Calculated properties

crystal, system, theory, remark, result
"polar orthorhombic (Pca21) ZrO2 with Gd on 6.25% of the cation sites, Sc on 6.25% of the cation sites and compensating vacancies on 3.12% of the O sites", "stress-free, one quasi-random Zr28Gd2Sc2O62 cell, lowest unconstrained path found for polarization reversal in 32 formula units", r²SCAN, not checked against measurements; a more distorted form of the stress-free polar phase is lower, polarization switching barrier 17.7 meV per formula unit
gadolinium- and germanium-doped Pca2_1 Hf0.5Zr0.5O2 with the two dopants on 6.25% and 3.12% of the cation sites respectively and 1.56% of the O sites vacant for charge compensation, "zero stress, single Zr15Hf14Gd2GeO63 SQS, homogeneous polarization switching via the tetragonal phase", r2SCAN+rVV10, not checked against measurements, polarization switching barrier 39.4 meV per formula unit; end-point energy difference of the switching path (final minus initial) at fixed dopant arrangement 23.3 meV per formula unit; half the switched polarization along c 45.0 μC/cm²
polar orthorhombic (Pca21) ZrO2 with Ba on 3.12% of the cation sites and compensating vacancies on 1.56% of the O sites, "(111) film under -1% biaxial strain, one quasirandom Zr31BaO63 supercell, lowest of the unconstrained polarization-reversal paths found, 32 f.u. reversed", r²SCAN, not checked against measurements, polarization switching barrier 34.4 meV per formula unit
"w-GaN:Sc with Sc at 16.7% of cation sites, filling adjacent (0001) cation layers successively", "σ = 0, Ga40Sc8N48 cell, lowest unconstrained +P → −P path found for 48 f.u.", r2SCAN+rVV10, not checked against measurements, polarization switching barrier 98.2 meV per formula unit
"Ge-doped o-ZrO2 (Pca2₁) at 12.5% of the cation sites, with the dopants layered in successive adjacent cation planes perpendicular to a", "stress-free Zr28Ge4O64 supercell, uniform polarization switching through the Pbcm phase, oxygen passing through the cation planes", PBEsol, not checked against measurements, polarization switching barrier 161.6 meV per formula unit; end-point energy difference of the switching path (final minus initial) at fixed dopant arrangement 1.9 meV per formula unit; half the switched polarization along c 83.5 μC/cm²
"o-HfO2:Zr (Pca2₁, 75% of cations) with the dopants filling successive neighbouring cation planes stacked along [010]", "zero stress, Zr24Hf8O64 supercell, homogeneous switching with the polar and spacer layers exchanging roles", HSE06 on r2SCAN+rVV10 geometries, "not checked against measurements; may be too low, as this method's own top may lie elsewhere; another path to the same state is lower", polarization switching barrier 51.8 meV per formula unit
anion-doped polar o-Hf0.5Zr0.5O2 with 3.12% of the anion sites occupied by N and 1.56% of the O sites vacant as charge compensation, "fully relaxed, one Hf16Zr16O61N2 SQS, uniform shift-across (SA) switching path through Pbcm, O passing through the cation planes", PBEsol, not checked against measurements, polarization switching barrier 162.3 meV per formula unit; end-point energy difference of the switching path (final minus initial) at fixed dopant arrangement 16.5 meV per formula unit; half the switched polarization along c 66.9 μC/cm²
w-GaN with Be at 18.8% of the metal sites and charge-balancing vacancies at 6.25% of the N sites, "zero stress, one Ga39Be9N45 SQS supercell, best unconstrained minimum-energy path found for switching 48 f.u.", r²SCAN, not checked against measurements, polarization switching barrier 95.7 meV per formula unit